Li2TiMoO6 (R3, #146); PET-OMAD-S+D3(BJ) (machine-learned potential); stiffness matrix element C44 50.49 GPa; Poisson's ratio ν$_H$ in the Hill approximation 0.275; aggregate compressional wave velocity V$_P$ 6.931 km s⁻¹; polycrystalline transverse sound velocity 3.859 km s⁻¹; elastic Debye temperature θ$_D$ 600.4 K
Ga$_5$N$_4$As (R3m); PET-OMat-S (machine-learned potential); stiffness matrix element C44 57.41 GPa; Poisson's ratio ν$_H$ in the Hill approximation 0.280; empirically estimated Vickers hardness 9.639 GPa; aggregate compressional wave velocity V$_P$ 5.984 km s⁻¹; polycrystalline transverse sound velocity 3.308 km s⁻¹; elastic Debye temperature θ$_D$ 459.1 K
wurtzite cadmium(II) oxide; MACE-MPA-0+D3(BJ) (machine-learned potential); stiffness matrix element C44 17.54 GPa; Poisson's ratio ν$_H$ in the Hill approximation 0.423; aggregate compressional wave velocity V$_P$ 4.274 km s⁻¹; polycrystalline transverse sound velocity 1.560 km s⁻¹; elastic Debye temperature θ$_D$ 206.6 K; vs experiment: CdO (NaCl type, Fm-3m): Debye temperature 255 K (298 K, diffraction, X-ray Debye-Waller factors)
hexagonal-diamond germanium (P6$_3$/mmc); PBEsol (remark: doubtful); stiffness matrix element C44 36.71 GPa; Poisson's ratio ν$_H$ in the Hill approximation 0.221; empirically estimated Vickers hardness 6.983 GPa; aggregate compressional wave velocity V$_P$ 4.958 km s⁻¹; polycrystalline transverse sound velocity 2.968 km s⁻¹; elastic Debye temperature θ$_D$ 343.9 K; vs experiment: Ge (Fd-3m): Knoop hardness 750 kgf/mm², longitudinal speed of sound 5.41 km/s, transverse speed of sound 3.18 km/s (298 K, quasi-isotropic); Ge (cubic, Fd-3m): Poisson's ratio 0.278; Ge (phase not stated): Debye temperature 366 K (1 to 4 K, calorimetric)
MoNb$_6$N$_7$ (R-3m); PET-OMat-S (machine-learned potential); stiffness matrix element C44 144.8 GPa; Poisson's ratio ν$_H$ in the Hill approximation 0.398; aggregate compressional wave velocity V$_P$ 6.486 km s⁻¹; polycrystalline transverse sound velocity 2.667 km s⁻¹; elastic Debye temperature θ$_D$ 404.9 K
Zn$_5$STe$_4$ (I4/mmm); PET-OMat-S (machine-learned potential); stiffness matrix element C44 3.81 GPa
Al$_3$Sb (I4/mmm); PBE+D3(BJ); stiffness matrix element C44 5.50 GPa
WC (P63mc); PET-MAD-S 1.6 (machine-learned potential); stiffness matrix element C44 17.51 GPa
W3AlC2 (P63/mmc); PET-MAD-S 1.6 (machine-learned potential); stiffness matrix element C44 137.9 GPa; Poisson's ratio ν$_H$ in the Hill approximation 0.286; aggregate compressional wave velocity V$_P$ 5.488 km s⁻¹; polycrystalline transverse sound velocity 3.003 km s⁻¹; elastic Debye temperature θ$_D$ 431.2 K
LiMg2Hg (Fm-3m); r2SCAN+D3(BJ); stiffness matrix element C44 57.44 GPa; Poisson's ratio ν$_H$ in the Hill approximation 0.223; aggregate compressional wave velocity V$_P$ 4.138 km s⁻¹; polycrystalline transverse sound velocity 2.471 km s⁻¹; elastic Debye temperature θ$_D$ 306.9 K
CGeSi$_4$ (P3m1); PET-MAD-S 1.6 (machine-learned potential); stiffness matrix element C44 58.90 GPa; Poisson's ratio ν$_H$ in the Hill approximation 0.252; empirically estimated Vickers hardness 9.408 GPa; aggregate compressional wave velocity V$_P$ 7.680 km s⁻¹; polycrystalline transverse sound velocity 4.425 km s⁻¹; elastic Debye temperature θ$_D$ 567.5 K
TiMoSi (P-62m); SevenNet-0 (machine-learned potential); stiffness matrix element C44 58.09 GPa; Poisson's ratio ν$_H$ in the Hill approximation 0.370; aggregate compressional wave velocity V$_P$ 6.074 km s⁻¹; polycrystalline transverse sound velocity 2.755 km s⁻¹; elastic Debye temperature θ$_D$ 373.6 K
HfZrGe$_2$O$_8$ (I-4m2); SevenNet-l3i5 (machine-learned potential); stiffness matrix element C44 79.90 GPa; Poisson's ratio ν$_H$ in the Hill approximation 0.314; aggregate compressional wave velocity V$_P$ 7.017 km s⁻¹; polycrystalline transverse sound velocity 3.651 km s⁻¹; elastic Debye temperature θ$_D$ 531.3 K
MnCoPt$_3$Ni$_3$ (P-4m2); SevenNet-l3i5 (machine-learned potential); stiffness matrix element C44 118.3 GPa; Poisson's ratio ν$_H$ in the Hill approximation 0.323; aggregate compressional wave velocity V$_P$ 4.828 km s⁻¹; polycrystalline transverse sound velocity 2.467 km s⁻¹; elastic Debye temperature θ$_D$ 349.7 K
TiSi$_2$C$_3$ (P3m1); PET-OMat-S (machine-learned potential); stiffness matrix element C44 50.95 GPa
HfSiC$_2$ (R3m); PET-OMat-S (machine-learned potential); stiffness matrix element C44 21.41 GPa; Poisson's ratio ν$_H$ in the Hill approximation 0.347
tungsten mononitride (WN) (P-6m2), cell parameters taken from NbN; PET-OMat-S (machine-learned potential); stiffness matrix element C44 46.25 GPa
Co$_3$Pd (P-6m2); EAM (force field); stiffness matrix element C44 52.85 GPa; Poisson's ratio ν$_H$ in the Hill approximation 0.355; aggregate compressional wave velocity V$_P$ 5.132 km s⁻¹; polycrystalline transverse sound velocity 2.431 km s⁻¹; elastic Debye temperature θ$_D$ 353.6 K
Mg$_2$GeSiO$_6$ (R3); SevenNet-0+D3(BJ) (machine-learned potential); stiffness matrix element C44 83.08 GPa; Poisson's ratio ν$_H$ in the Hill approximation 0.265; aggregate compressional wave velocity V$_P$ 8.478 km s⁻¹; polycrystalline transverse sound velocity 4.793 km s⁻¹; elastic Debye temperature θ$_D$ 752.8 K
HfSi$_5$N$_8$ (R-3m); PET-OMat-S (machine-learned potential); stiffness matrix element C44 186.6 GPa; Poisson's ratio ν$_H$ in the Hill approximation 0.191; aggregate compressional wave velocity V$_P$ 9.614 km s⁻¹; polycrystalline transverse sound velocity 5.940 km s⁻¹; elastic Debye temperature θ$_D$ 925.8 K
NbFeP (F-43m); r2SCAN; stiffness matrix element C44 113.7 GPa; Poisson's ratio ν$_H$ in the Hill approximation 0.279; aggregate compressional wave velocity V$_P$ 7.321 km s⁻¹; polycrystalline transverse sound velocity 4.052 km s⁻¹; elastic Debye temperature θ$_D$ 556.7 K
CuCo$_2$ (P-3m1); EAM (force field); stiffness matrix element C44 50.93 GPa; Poisson's ratio ν$_H$ in the Hill approximation 0.322; aggregate compressional wave velocity V$_P$ 5.122 km s⁻¹; polycrystalline transverse sound velocity 2.623 km s⁻¹; elastic Debye temperature θ$_D$ 389.1 K
TiVC$_2$ (P4/mmm); MACE-MPA-0 (machine-learned potential); stiffness matrix element C44 156.7 GPa; Poisson's ratio ν$_H$ in the Hill approximation 0.242; aggregate compressional wave velocity V$_P$ 10.34 km s⁻¹; polycrystalline transverse sound velocity 6.028 km s⁻¹; elastic Debye temperature θ$_D$ 940.5 K
Co$_5$Pd$_3$ (P-6m2); MACE-MPA-0 (machine-learned potential); stiffness matrix element C44 50.55 GPa; Poisson's ratio ν$_H$ in the Hill approximation 0.329; aggregate compressional wave velocity V$_P$ 5.181 km s⁻¹; polycrystalline transverse sound velocity 2.616 km s⁻¹; elastic Debye temperature θ$_D$ 373.4 K